First-principles data

Calculations on a free-standing La₂O₃ (0001) thin film of 6 cation layers (hexagonal, P-3m1) (indexed on a 3.9 × 3.9 × 6.1 Å cell, 2×2 cell, bare, doped with 1 Hf for La and 1 N for O per 53 Å² cell, dopants in the outermost cation layer) with PBEsol on r2SCAN+rVV10 geometries (remark: the same calculation in r2SCAN+rVV10 missed its lab check; includes a lasting rearrangement of the host) yield a segregation energy from the film's middle (negative if favorable) of -0.877 eV per Hf.